Task: estimate the RPBE result for hydrogen diffusion along the (11-22)[1-100] symmetric tilt grain boundary in hexagonal close-packed ruthenium (remark: the same calculation in r2SCAN missed its lab check).
Answer: energy of substitutional H relative to the lowest-energy H configuration there 1.85 eV and relative energy of interstitial H, referenced to the most stable H state there 0.00 eV